Simulation summary

Task: estimate the result of a collision-limit estimate on CCSD(T)//PBE0-D3(BJ) for the gas-phase reaction V(iBu)Cl3 → VCl3 + iBu (remark: not checked against measurements; the program warned about an electronic state).
Answer: log10 of an upper bound on the high-pressure rate constant in s⁻¹ (200 °C) -1.0, log10 of an upper bound on the high-pressure rate constant in s⁻¹ (300 °C) 2.7 and log10 of an upper bound on the high-pressure rate constant in s⁻¹ (400 °C) 5.2

Q: What does a collision-limit estimate on CCSD(T)//PBE0-D3(BJ) give for the gas-phase reaction VBr3 → VBr2 + Br (remark: not checked against measurements; the program warned about an electronic state)?
A: The log10 of an upper bound on the high-pressure rate constant in s⁻¹ (200 °C) is -14.8, the log10 of an upper bound on the high-pressure rate constant in s⁻¹ (300 °C) is -9.5 and the log10 of an upper bound on the high-pressure rate constant in s⁻¹ (400 °C) is -5.7.

Q: What does a collision-limit estimate on ωB97M-V//PBE0-D3(BJ) give for the gas-phase reaction RhCp(CO)(NCMe) → RhCp(CO) + MeCN (NCMe: acetonitrile) (remark: not checked against measurements; a ground state's spin is unsure)?
A: The log10 of an upper bound on the high-pressure rate constant in s⁻¹ (200 °C) is 4.4.

Task: estimate the result of a collision-limit estimate on ωB97M-V//PBE0-D3(BJ) for the gas-phase reaction MoCl3(NMe2)2 → MoCl3(NMe2) + NMe2 (remark: not checked against measurements; unsure, as CCSD(T) disagrees).
Answer: log10 of an upper bound on the high-pressure rate constant in s⁻¹ (200 °C) 0.1

Task: estimate the result of a collision-limit estimate on CCSD(T)//PBE0-D3(BJ) for the gas-phase reaction MnCp(CO)2(NCMe) → MnCp(CO)(NCMe) + CO (NCMe: acetonitrile) (remark: not checked against measurements).
Answer: log10 of an upper bound on the high-pressure rate constant in s⁻¹ (200 °C) -1.0 and log10 of an upper bound on the high-pressure rate constant in s⁻¹ (300 °C) 2.6

Q: What does a collision-limit estimate on CCSD(T)//PBE0-D3(BJ) give for the gas-phase reaction [GaH2(NMe2)]2 → 2 GaH2(NMe2) (remark: not checked against measurements)?
A: The log10 of an upper bound on the high-pressure rate constant in s⁻¹ (200 °C) is -1.9 and the log10 of an upper bound on the high-pressure rate constant in s⁻¹ (300 °C) is 1.8.

Q: What does a collision-limit estimate on CCSD(T)//PBE0-D3(BJ) give for the gas-phase reaction PtBr → Pt + Br (remark: not checked against measurements; spin-orbit coupling is treated only roughly; a ground state's spin is unsure; the program warned about an electronic state)?
A: The log10 of an upper bound on the high-pressure rate constant in s⁻¹ (200 °C) is -13.6, the log10 of an upper bound on the high-pressure rate constant in s⁻¹ (300 °C) is -8.7 and the log10 of an upper bound on the high-pressure rate constant in s⁻¹ (400 °C) is -5.2.